Computed values

MACE-MPA-0 (machine-learned potential) gives Sr2CaInO (P4/mmm) a lowest q = 0 optical phonon frequency ν<sub>opt</sub> (minus sign if imaginary) of 74.29 cm-1.

r²SCAN gives La2Ag2O5 (C2/m) (-4.5% biaxial strain in the (100) plane, other dimensions held) an avg. NN distance r<sub>NN</sub> of 2.107 Å, a shortest La nearest-neighbour distance of 2.335 Å and a distance from La to its farthest first-shell neighbor of 2.693 Å.

r²SCAN predicts that SrTiPt<sub>2</sub>Ga (#119) (-1% biaxial strain in the (001) plane) has a cell volume per atom of 19.9 Å3/atom.

r²SCAN gives CoPt<sub>8</sub> (#139) (at 15 GPa) a lowest q = 0 optical phonon frequency ν<sub>opt</sub> (minus sign if imaginary) of 104.4 cm-1.

SevenNet-0 (machine-learned potential) predicts that Nb<sub>11</sub>Ru (#71) has a ΔH<sub>f</sub> of -0.06 eV atom⁻¹.

r²SCAN gives PdLiIn<sub>2</sub> (#225) a density of states within about 0.2 eV of the Fermi energy of 0.248 states/eV per atom and a mean Fermi speed of 11.18 10⁵ m/s.

PET-OMAD-S+D3(BJ) (machine-learned potential) predicts that delafossite silver gallium oxide (#166) (+1.5% uniaxial strain along [1-100]) has an E<sub>strain</sub> of 1.608 meV per atom and a σ<sub>uniaxial</sub> (tensile > 0) of 2.965 GPa.

DFT-LDA gives TaTe<sub>2</sub>H (#160) a bulk elastic modulus of 47 GPa.

HSE gives HfO2 (P42/nmc) (+4.5% uniaxial strain along [001], other dimensions held) an avg. NN distance r<sub>NN</sub> of 2.038 Å, a shortest O nearest-neighbour distance of 2.038 Å and a distance from O to its farthest first-shell neighbor of 2.038 Å.

r²SCAN predicts that LaFe<sub>2</sub>Al (#166) has a ΔH<sub>f</sub> of -0.04 eV atom⁻¹.

r²SCAN predicts that AuGeSb (#198) (remark: without LO-TO splitting) has a highest-frequency Γ mode without LO–TO splitting of 201 cm-1.

GGA-PBEsol predicts that Mg2SiTeSe3 (Cm) has a ΔH<sub>f</sub> of -0.75 eV atom⁻¹.